First-principles data

Formula  Space group  Method  Result
SrCaRh  Cmce  r2SCAN  field gradient Vzz (Sr) -3.41 ×10²¹ V/m²; field gradient's asymmetry (Sr) 0.86; quadrupole coupling size (Sr) 25.1 MHz; highest NQR line (Sr) 3.93 MHz; field gradient Vzz (Ca) -4.54 ×10²¹ V/m²; field gradient's asymmetry (Ca) 0.36
Cu2MgSe2  Pnnm  r2SCAN  field gradient Vzz (Cu) 1.59 ×10²¹ V/m²; field gradient's asymmetry (Cu) 0.22; quadrupole coupling size (Cu) 8.45 MHz; highest NQR line (Cu) 4.26 MHz; field gradient Vzz (Mg) -1.28 ×10²¹ V/m²; field gradient's asymmetry (Mg) 0.20
TiW2  I4/mmm  r2SCAN  field gradient Vzz (Ti) -0.60 ×10²¹ V/m²; field gradient's asymmetry (Ti) 0.00; quadrupole coupling size (Ti) 3.58 MHz; highest NQR line (Ti) 0.767 MHz; field gradient Vzz (W) 2.52 ×10²¹ V/m²; field gradient's asymmetry (W) 0.00
Hf₃NiCu₂Al₃  P6̄2m  r2SCAN  field gradient Vzz (Hf) -18.2 ×10²¹ V/m²; field gradient's asymmetry (Hf) 0.46; quadrupole coupling size (Hf) 1482 MHz; highest NQR line (Hf) 311 MHz; field gradient Vzz (Ni) -3.36 ×10²¹ V/m²; field gradient's asymmetry (Ni) 0.00
Sc₃RuC₃  Cmcm  r2SCAN  field gradient Vzz (Ru) -11.5 ×10²¹ V/m²; field gradient's asymmetry (Ru) 0.13; quadrupole coupling size (Ru) 128 MHz; highest NQR line (Ru) 38.1 MHz
SrRh₂SiP  I4mm  r2SCAN  field gradient Vzz (Si) 3.18 ×10²¹ V/m²; field gradient's asymmetry (Si) 0.00; field gradient Vzz (P) 2.51 ×10²¹ V/m²; field gradient's asymmetry (P) 0.00
YMo₁₆O₄₄  P1  r2SCAN+U  field gradient Vzz (Y) -0.85 ×10²¹ V/m²; field gradient's asymmetry (Y) 0.70
Ba₂NiTe₃O₁₂  R3̄m  r2SCAN+U  field gradient Vzz (Ba) 1.94 ×10²¹ V/m²; field gradient's asymmetry (Ba) 0.00; quadrupole coupling size (Ba) 11.1 MHz; highest NQR line (Ba) 5.54 MHz; field gradient Vzz (Ni) 1.11 ×10²¹ V/m²; field gradient's asymmetry (Ni) 0.01
Ag₆ZnGa₂  C2/m  r2SCAN  field gradient Vzz (Zn) 1.09 ×10²¹ V/m²; field gradient's asymmetry (Zn) 0.54; quadrupole coupling size (Zn) 3.21 MHz; highest NQR line (Zn) 0.916 MHz; field gradient Vzz (Ga) -1.68 ×10²¹ V/m²; field gradient's asymmetry (Ga) 0.18
BaPtTe  P-6m2  r2SCAN+rVV10  field gradient Vzz (Ba) -3.73 ×10²¹ V/m²; field gradient's asymmetry (Ba) 0.00; quadrupole coupling size (Ba) 21.3 MHz; highest NQR line (Ba) 10.6 MHz; field gradient Vzz (Te) -31.5 ×10²¹ V/m²; field gradient's asymmetry (Te) 0.00
Au₉Zn₄  I4/m  r2SCAN  field gradient Vzz (Zn) -2.07 ×10²¹ V/m²; field gradient's asymmetry (Zn) 0.93; quadrupole coupling size (Zn) 6.12 MHz; highest NQR line (Zn) 1.64 MHz
C₈H₆AgN₃O₂  P2₁/c  r2SCAN+rVV10  field gradient Vzz (Ag) -19.0 ×10²¹ V/m²; field gradient's asymmetry (Ag) 0.43
YNi5  P6/mmm  r2SCAN  field gradient Vzz (Y) 6.86 ×10²¹ V/m²; field gradient's asymmetry (Y) 0.00
BaAsSe₃  Pna2₁  r2SCAN+rVV10  field gradient Vzz (Ba) -4.80 ×10²¹ V/m²; field gradient's asymmetry (Ba) 0.35; quadrupole coupling size (Ba) 27.4 MHz; highest NQR line (Ba) 14.0 MHz; field gradient Vzz (As) 8.10 ×10²¹ V/m²; field gradient's asymmetry (As) 0.77
NaH₂F₃  Pnma  r2SCAN  field gradient Vzz (Na) 0.27 ×10²¹ V/m²; field gradient's asymmetry (Na) 0.99; quadrupole coupling size (Na) 0.670 MHz; highest NQR line (Na) 0.386 MHz
NbHTeS  R3m  r2SCAN+rVV10  field gradient Vzz (Nb) -2.09 ×10²¹ V/m²; field gradient's asymmetry (Nb) 0.00; quadrupole coupling size (Nb) 16.2 MHz; highest NQR line (Nb) 2.70 MHz; field gradient Vzz (H) -0.65 ×10²¹ V/m²; field gradient's asymmetry (H) 0.00
TaO₂Br  Cmcm  r2SCAN+rVV10  field gradient Vzz (Ta) -51.0 ×10²¹ V/m²; field gradient's asymmetry (Ta) 0.65; quadrupole coupling size (Ta) 3907 MHz; highest NQR line (Ta) 800 MHz; field gradient Vzz (Br) -26.1 ×10²¹ V/m²; field gradient's asymmetry (Br) 0.32
NbW₃Mo₆  P2₁/m  r2SCAN  field gradient Vzz (Nb) 0.85 ×10²¹ V/m²; field gradient's asymmetry (Nb) 0.10; quadrupole coupling size (Nb) 6.56 MHz; highest NQR line (Nb) 1.09 MHz
VSbTe₄  C2/m  r2SCAN+rVV10  field gradient Vzz (V) 6.06 ×10²¹ V/m²; field gradient's asymmetry (V) 0.84; quadrupole coupling size (V) 7.62 MHz; highest NQR line (V) 1.51 MHz; field gradient Vzz (Sb) 4.26 ×10²¹ V/m²; field gradient's asymmetry (Sb) 0.61
Fe2VSe4  Cm  r2SCAN+rVV10  field gradient Vzz (V) -3.80 ×10²¹ V/m²; field gradient's asymmetry (V) 0.35; quadrupole coupling size (V) 4.77 MHz; highest NQR line (V) 1.01 MHz
CsNa₂AuO₂  Pnnm  r2SCAN  field gradient Vzz (Cs) -10.1 ×10²¹ V/m²; field gradient's asymmetry (Cs) 0.70; quadrupole coupling size (Cs) 0.834 MHz; highest NQR line (Cs) 0.169 MHz; field gradient Vzz (Na) 2.86 ×10²¹ V/m²; field gradient's asymmetry (Na) 0.24
HgSe  Pm3̄n  r2SCAN+rVV10  field gradient Vzz (Se) 6.71 ×10²¹ V/m²; field gradient's asymmetry (Se) 0.00
Pd6PtAg2  C2/m  r2SCAN  field gradient Vzz (Ag) -0.86 ×10²¹ V/m²; field gradient's asymmetry (Ag) 0.66
TiFe₂Zn  P4/mmm  r2SCAN  field gradient Vzz (Ti) -1.51 ×10²¹ V/m²; field gradient's asymmetry (Ti) 0.00; quadrupole coupling size (Ti) 9.02 MHz; highest NQR line (Ti) 1.93 MHz; field gradient Vzz (Fe) -3.18 ×10²¹ V/m²; field gradient's asymmetry (Fe) 0.02